Simulation summary

OH-terminated amorphous SiO$_2$ (4.1 OH nm⁻²), reaction [C8H18O3P]* + Ru(tmm)(CO)3 → [C8H18O3P]Ru(tmm)(CO)2* + CO (Ru(tmm)(CO)3 = tricarbonyl(trimethylenemethane)ruthenium) at a full inhibitor layer of octylphosphonic acid (bound by OctPO3H2 + OH* → PC8H18O3* + H2O; 4.1 per nm²), A = 1.45 nm², P = 10 Pa by transition-state theory on HSE06-D3(BJ)//r2SCAN+rVV10 (remark: not checked against measurements; from a constrained structure, not a true saddle; one patch of a glass that a learned potential made; the slab has a lower form; with estimated vibrations) -> activation energy for reaction out of the adsorbed state from the Arrhenius equation at 250 °C 4.63 eV, log10(k/s⁻¹) from the adsorbed state at 250 °C -32.6, log10 of the reaction probability at 250 °C -46.0
Ru(0001) with O adatoms occupying 25% of the hcp hollow sites in a (2×2) array, reaction Ru(tmm)(CO)3 → Ru(tmm)(CO)2* + CO* (Ru(tmm)(CO)3 = tricarbonyl(trimethylenemethane)ruthenium) at a full inhibitor layer of (dimethylamino)trimethylsilane (bound by SiMe3(NMe2) → SiC3H9* + C2H6N*; 1.1 per nm²), less one molecule per cell,, A = 1.76 nm², P = 10 Pa by transition-state theory on rev-vdW-DF2//r2SCAN+rVV10 (remark: not checked against measurements; with estimated vibrations) -> activation energy for reaction out of the adsorbed state from the Arrhenius equation at 250 °C 0.39 eV, log10(k/s⁻¹) from the adsorbed state at 250 °C 9.3, log10(k$_{rev}$/s⁻¹) at 250 °C 6.9, log10 of the forward rate per site in s⁻¹ at 250 °C, ignoring the reverse reaction 4.2
clean (110) facet of W, reaction [C3H2N2]H* + MoCl5 → [C3H2N2]MoCl4* + HCl at a full inhibitor layer of imidazole (bound by imidazole → C3H3N2* + ½ H2; 6.1 per nm²), A = 1.48 nm², P = 10 Pa by transition-state theory on r2SCAN+rVV10 (remark: not checked against measurements; each molecule is taken to wait as the bound ion; from a constrained structure, not a true saddle; the adsorbed precursor is ionized, so this holds only at about one per cell; with estimated vibrations) -> activation energy for reaction out of the adsorbed state from the Arrhenius equation at 400 °C 1.89 eV, log₁₀ of the Arrhenius prefactor for the surface reaction starting from the adsorbed state, in s⁻¹, at 400 °C 11.4, log10(k/s⁻¹) from the adsorbed state at 400 °C -2.8
bare TiN(100), reaction [CHO2]* + Mo(CO)6 → [CHO2]Mo(CO)5* + CO at a full inhibitor layer of HCOOH (bound by HCOOH → CHO2* + ½ H2; 5.6 per nm²), 1.78 nm² cell, gas at 10 Pa by transition-state theory on rev-vdW-DF2//r2SCAN+rVV10 (remark: not checked against measurements; from a constrained structure, not a true saddle; its electronic state is in doubt; with estimated vibrations) -> activation energy for reaction out of the adsorbed state from the Arrhenius equation at 250 °C 1.81 eV, log10(k/s⁻¹) from the adsorbed state at 250 °C -6.9
bare a-Al$_2$O$_3$, reaction [C6H6N]* + HfCl4 → Cl* + [C6H6N]HfCl3 at a full inhibitor layer of aniline (bound by aniline → C6H6N* + H*; 2.7 per nm²), A = 1.11 nm², P = 10 Pa by transition-state theory on ωB97M-V//r2SCAN+rVV10 (remark: not checked against measurements; from a constrained structure, not a true saddle; one patch of a glass that a learned potential made; the products lie above the transition state; with estimated vibrations) -> activation energy for reaction out of the adsorbed state from the Arrhenius equation at 250 °C 0.79 eV, log10(k/s⁻¹) from the adsorbed state at 250 °C 5.5, log10 of the reaction probability at 250 °C -2.1
model native oxide of W: a-WO$_3$, 4.1 OH nm⁻², reaction O-H* + HfCl4 → O-HfCl3* + HCl at a full inhibitor layer of 3-hexyne (bound by hexyne + H* → C6H11*; 2.7 per nm²), less one molecule per cell,, A = 1.46 nm², P = 10 Pa by transition-state theory on r2SCAN+rVV10 (remark: not checked against measurements; one patch of a glass that a learned potential made; with estimated vibrations) -> activation energy for reaction out of the adsorbed state from the Arrhenius equation at 250 °C 0.64 eV, log₁₀ of the Arrhenius prefactor for the surface reaction starting from the adsorbed state, in s⁻¹, at 250 °C 13.1, log10(k/s⁻¹) from the adsorbed state at 250 °C 7.0, log10 of the reaction probability at 250 °C -1.0
CoSi$_2$(111) (bare, Si-Co-Si termination), reaction Mo(CO)6 → Mo(CO)5* + CO*, A = 1.10 nm², P = 10 Pa by transition-state theory on rev-vdW-DF2//r2SCAN+rVV10 (remark: this method missed its lab check on sticking probabilities; a higher saddle may lie on the way; a lower, reacted state exists; includes a rearrangement of the surface; other bonds change too; the adsorbed molecule has a nearly broken bond) -> activation energy for reaction out of the adsorbed state from the Arrhenius equation at 250 °C 0.15 eV, log10(k/s⁻¹) from the adsorbed state at 250 °C 11.3, log10 of the forward rate per site in s⁻¹ at 250 °C, ignoring the reverse reaction -1.2
HfO$_2$ (amorphous, 6.7 surface F per nm²), reaction [C2H6N]* + MoO2Cl2 → Cl* + [C2H6N]MoO2Cl at a full inhibitor layer of (dimethylamino)trimethylsilane (bound by SiMe3(NMe2) + F* → C2H6N* + SiC3H9F; 2.5 per nm²), A = 1.19 nm², P = 10 Pa by transition-state theory on HSE06-D3(BJ)//r2SCAN+rVV10 (remark: not checked against measurements; from a constrained structure, not a true saddle; one patch of a glass that a learned potential made; the slab has a lower form; with estimated vibrations) -> activation energy for reaction out of the adsorbed state from the Arrhenius equation at 400 °C 1.28 eV, log10(k/s⁻¹) from the adsorbed state at 400 °C 3.7, log10(k$_{rev}$/s⁻¹) at 400 °C 11.0, log10 of the reaction probability at 400 °C -4.6
bare Cu(100), reaction Hf(NMe2)4 → C8H23HfN4* + H* (by C-H scission; Hf(NMe2)4 = tetrakis(dimethylamido)hafnium) at a full inhibitor layer of aniline (bound by aniline → C6H6N* + ½ H2; 3.9 per nm²), less one molecule per cell,, 1.01 nm² cell, gas at 10 Pa by transition-state theory on r2SCAN+rVV10 (remark: not checked against measurements; from a constrained structure, not a true saddle; the inhibitors move aside, over an unknown barrier; with estimated vibrations) -> activation energy for reaction out of the adsorbed state from the Arrhenius equation at 250 °C 1.26 eV, log₁₀ of the Arrhenius prefactor for the surface reaction starting from the adsorbed state, in s⁻¹, at 250 °C 9.9, log10(k/s⁻¹) from the adsorbed state at 250 °C -2.3, log10 of the reaction probability at 250 °C -12.1
clean (110) facet of Mo, reaction Ru(acac)2(CO)2 → Ru(acac)(CO)2* + acac* (Ru(acac)2(CO)2 = bis(acetylacetonato)dicarbonylruthenium), A = 1.54 nm², P = 10 Pa by transition-state theory on r2SCAN+rVV10 (remark: this method missed its lab check on sticking probabilities; a higher saddle may lie on the way; a lower path may exist; a structure isn't fully relaxed; an unconfirmed saddle; the adsorbed molecule has a nearly broken bond; the saddle may be that of another motion; with estimated vibrations) -> activation energy for reaction out of the adsorbed state from the Arrhenius equation at 250 °C 0.09 eV, log₁₀ of the Arrhenius prefactor for the surface reaction starting from the adsorbed state, in s⁻¹, at 250 °C 11.9, log10(k/s⁻¹) from the adsorbed state at 250 °C 11.0
a-MoO$_3$ with 4.1 OH/nm² (Mo native oxide model), reaction O-H* + Ru(tmm)(CO)3 → O-Ru(CO)3(tmm·H)* (Ru(tmm)(CO)3 = tricarbonyl(trimethylenemethane)ruthenium) at a full inhibitor layer of aniline (bound by aniline + OH* → C6H6N* + H2O; 2.7 per nm²), less one molecule per cell,, A = 1.46 nm², P = 10 Pa by transition-state theory on rev-vdW-DF2//r2SCAN+rVV10 (remark: not checked against measurements; from a constrained structure, not a true saddle; one patch of a glass that a learned potential made; with estimated vibrations) -> activation energy for reaction out of the adsorbed state from the Arrhenius equation at 250 °C 1.02 eV, log10(k/s⁻¹) from the adsorbed state at 250 °C 3.4, log10 of the forward rate per site in s⁻¹ at 250 °C, ignoring the reverse reaction -2.8
clean tungsten-terminated WC(0001), reaction Ru(tmm)(CO)3 → C7H5O3Ru* + H* (by C-H scission; Ru(tmm)(CO)3 = tricarbonyl(trimethylenemethane)ruthenium) at a full inhibitor layer of aniline (bound by aniline → C6H6N* + ½ H2; 3.4 per nm²), less one molecule per cell,, A = 0.88 nm², P = 10 Pa by transition-state theory on optB88-vdW//r2SCAN+rVV10 (remark: not checked against measurements; the layer has a lower form; with estimated vibrations) -> activation energy for reaction out of the adsorbed state from the Arrhenius equation at 250 °C 0.28 eV, log10(k/s⁻¹) from the adsorbed state at 250 °C 10.7, log10(k$_{rev}$/s⁻¹) at 250 °C 3.7, log10 of the reaction probability at 250 °C 0.0